orthorhombic Ti2Cr [Cmcm], at a pressure of 8 GPa; HSE (remark: without LO-TO splitting); maximum zone-center phonon frequency (no LO-TO splitting): 334 cm-1
tetragonal Ir4PdPt3 [I4/mmm]; HSE (remark: without LO-TO splitting); maximum zone-center phonon frequency (no LO-TO splitting): 229 cm-1
hexagonal TaC [P-62m], same cell size and shape as TaN; GGA-PBEsol (remark: without LO-TO splitting); maximum zone-center phonon frequency (no LO-TO splitting): 879 cm-1
orthorhombic ordered Mg0.2Cd0.4Zn0.4Se [Imm2], same cell size and shape as MgCd2Zn2S5; r²SCAN (remark: without LO-TO splitting); maximum zone-center phonon frequency (no LO-TO splitting): 379 cm-1
tetragonal Ca2RhCuN [P4/mmm]; HSE (remark: without LO-TO splitting); maximum zone-center phonon frequency (no LO-TO splitting): 782 cm-1
orthorhombic CsK2Br3 [Immm]; GGA-PBEsol (remark: without LO-TO splitting); maximum zone-center phonon frequency (no LO-TO splitting): 118 cm-1
rhombohedral Sn2BiSbS5 [R3m]; r2SCAN+rVV10 (remark: without LO-TO splitting); maximum zone-center phonon frequency (no LO-TO splitting): 285 cm-1
CuAgGeS2Te [Cm], +3% biaxial strain in the (010) plane; r²SCAN (remark: without LO-TO splitting); maximum zone-center phonon frequency (no LO-TO splitting): 356 cm-1
monoclinic Ta2VFeCo2 [C2/m]; HSE (remark: without LO-TO splitting); maximum zone-center phonon frequency (no LO-TO splitting): 365 cm-1
tetragonal YCuZnAl2 [I4mm]; HSE12s (remark: without LO-TO splitting); maximum zone-center phonon frequency (no LO-TO splitting): 300 cm-1
Pd8B3C [P422]; r²SCAN (remark: without LO-TO splitting); maximum zone-center phonon frequency (no LO-TO splitting): 410 cm-1
InGa2AlAs4 [Cm], on the lattice of InGa2AlP4; GGA-PBEsol (remark: without LO-TO splitting); maximum zone-center phonon frequency (no LO-TO splitting): 402 cm-1
InAl4PAs4 [Imm2]; r²SCAN (remark: without LO-TO splitting); maximum zone-center phonon frequency (no LO-TO splitting): 426 cm-1
tetragonal ordered PtS0.5Se0.5 [P-4m2], uniaxial strain ε = -2% along [110]; PET-OMAD-S (machine-learned potential) (remark: without LO-TO splitting); maximum zone-center phonon frequency (no LO-TO splitting): 419 cm-1
cubic LiHfPdGa [F-43m]; PET-OMAD-S+D3(BJ) (machine-learned potential) (remark: without LO-TO splitting); maximum zone-center phonon frequency (no LO-TO splitting): 410 cm-1
RbCuTe [P-6m2]; GGA-PBEsol (remark: without LO-TO splitting); maximum zone-center phonon frequency (no LO-TO splitting): 181 cm-1